- (001) ordered Hf0.5Zr0.5O2 surface (P2_1/c), 10.8 Å thick film: PBE avg. NN distance rNN 2.023 Å, film thickness (nucleus to nucleus) 9.652 Å, minimum nearest-neighbour distance 1.960 Å
- (100) Au3CuSn4 surface (C2/m), 16.1 Å thick film: PBEsol avg. NN distance rNN 2.666 Å, film thickness (nucleus to nucleus) 15.62 Å, minimum nearest-neighbour distance 2.532 Å